DFT results

When a neutral Mn vacancy defect in a sheet of MnCrSe4 (36 atoms per supercell) is calculated with r²SCAN+rVV10, the density of states N(E) averaged over approximately E_F ± 0.4 eV is 0.391 states/eV per atom, the spin polarisation near the Fermi level is 53.73 %, the net spin magnetization integrated over the cell is 24.93 μ_B and the highest spin magnetic moment among all atomic sites is 3.272 μ_B.
We ran HSE on Zn substituting for Sn in SnAu3Sc4 [R-3m] (1-in-4 replacement) and found that its density of states N(E) averaged over approximately E_F ± 0.4 eV is 0.491 states/eV per atom.
We ran GGA-PBEsol on Mo4Pd5Pt3 [C2] and found that its density of states N(E) averaged over approximately E_F ± 0.4 eV is 0.636 states/eV per atom and its mixing enthalpy with respect to Immm MoPt2 and Immm MoPd2 is -15.07 meV atom⁻¹.
When a neutral Rh-on-Pd antisite in RuRh6Pd [P4/mmm] (32-atom cell) is calculated with v2-sregTM, the density of states N(E) averaged over approximately E_F ± 0.4 eV is 1.256 states/eV per atom.
We ran GGA-PBEsol on Cr substituting for Mo in Ti2MoSi2 [P4/mbm] (1 in 6) and found that its density of states N(E) averaged over approximately E_F ± 0.4 eV is 0.528 states/eV per atom.
When As3Se2 [C2/m] is calculated with vdW-DF-C09, the density of states N(E) averaged over approximately E_F ± 0.4 eV is 0.399 states/eV per atom.
When Pd substituting for Ni in Nb2PtNi [P4/mmm] (1 in 8) is calculated with HSE, the density of states N(E) averaged over approximately E_F ± 0.4 eV is 0.509 states/eV per atom.
We ran LDA on Y substituting for U in UAsSb [P4/nmm] (1-in-8 replacement) and found that its density of states N(E) averaged over approximately E_F ± 0.4 eV is 1.812 states/eV per atom, its spin polarisation near the Fermi level is 10.55 %, its net spin magnetization integrated over the cell is 1.863 μ_B and its highest spin magnetic moment among all atomic sites is 1.564 μ_B.
We ran LDA on Rh7Y [Fm-3m] and found that its density of states N(E) averaged over approximately E_F ± 0.4 eV is 1.059 states/eV per atom.
We ran HSE on neutral interstitial H in Sc4O5 [I4/m] (36 atoms per supercell) and found that its density of states N(E) averaged over approximately E_F ± 0.4 eV is 0.233 states/eV per atom.
We ran rev-vdW-DF2 on a neutral Pd vacancy defect in PdGeTe [P213] (24 atoms per supercell) and found that its density of states N(E) averaged over approximately E_F ± 0.4 eV is 0.352 states/eV per atom.
We ran GGA-PBEsol on neutral interstitial Pt in Pt2Zr2Sr [I4/mmm] (25 atoms per supercell) and found that its density of states N(E) averaged over approximately E_F ± 0.4 eV is 0.560 states/eV per atom.
We ran TASK on TaNbMoP3 [P3m1] and found that its density of states N(E) averaged over approximately E_F ± 0.4 eV is 0.327 states/eV per atom.
We ran r²SCAN on a neutral Ni-on-Co antisite in CoNi3Cu4 [P4mm] (32-atom cell) and found that its density of states N(E) averaged over approximately E_F ± 0.4 eV is 0.689 states/eV per atom, its spin polarisation near the Fermi level is -55.32 %, its net spin magnetization integrated over the cell is 13.42 μ_B and its highest spin magnetic moment among all atomic sites is 2.015 μ_B.
We ran SCAN on a neutral In-on-Mg antisite (site 3 of 5) in Mg14InBi [P4/mmm] (32-atom cell) and found that its density of states N(E) averaged over approximately E_F ± 0.4 eV is 0.404 states/eV per atom.
When Ru substituting for Co (next to 4 Co and 8 Pt) in NiPdPt2Co2 [P4mm] (25% Ru substitution) is calculated with MS1, the density of states N(E) averaged over approximately E_F ± 0.4 eV is 0.862 states/eV per atom, the spin polarisation near the Fermi level is -37.79 %, the net spin magnetization integrated over the cell is 10.05 μ_B and the highest spin magnetic moment among all atomic sites is 2.173 μ_B.
We ran WC on NiAs-type ScTe [P63/mmc] and found that its density of states N(E) averaged over approximately E_F ± 0.4 eV is 0.794 states/eV per atom.
We ran OFR2 on Na substituting for Pt in Pt2Al3 [P-3m1] (1 in 18) and found that its density of states N(E) averaged over approximately E_F ± 0.4 eV is 0.200 states/eV per atom.
When neutral antisite N on the As sublattice in ordered In1.5Ga0.5NAs [Amm2] (32 atoms per supercell) is calculated with LDA, the density of states N(E) averaged over approximately E_F ± 0.4 eV is 0.150 states/eV per atom.
When a neutral La vacancy defect (14-fold site) in AgLa3N [Cmcm] (30 atoms per supercell) is calculated with r²SCAN, the density of states N(E) averaged over approximately E_F ± 0.4 eV is 0.852 states/eV per atom.
When Ta substituting for Hf in MgHf2Ga9 [P4/mmm] (1 in 8) is calculated with GGA-PBEsol, the density of states N(E) averaged over approximately E_F ± 0.4 eV is 0.390 states/eV per atom.
When Pb substituting for Co in cubic Laves phase Co2Nb (1-in-16 replacement) is calculated with LDA, the density of states N(E) averaged over approximately E_F ± 0.4 eV is 1.482 states/eV per atom.
When ordered In0.5Al0.5As [Amm2] is calculated with HSEsol, the density of states N(E) averaged over approximately E_F ± 0.4 eV is 0.285 states/eV per atom.
When Rh3La2Ge [P63/mmc] is calculated with HSE, the density of states N(E) averaged over approximately E_F ± 0.4 eV is 0.535 states/eV per atom.